DFT results

SiC2 (silicon dicarbide) (space group P-3m1), (11-20) slab, 5.8 Å thick film by WC -> vacuum work function 4.62 eV
rhombohedral antimony (space group R-3m), neutral lattice vacancy (V_Sb), 32-site supercell, all Δμ = 0 relative to the elemental phases by PBEsol -> formation enthalpy 1.51 eV [experiment: Sb (rhombohedral, R-3m): vacancy formation energy 1.4 eV]
CoNi3Si8 (space group Pm-3m) by PBE (remark: doubtful) -> density of states within about 0.4 eV of the Fermi energy 0.166 states/eV per atom
PbSiN2 (space group P3m1) by LDA (remark: doubtful: it includes the strain energy of another functional's geometry) -> formation energy per atom -0.41 eV atom⁻¹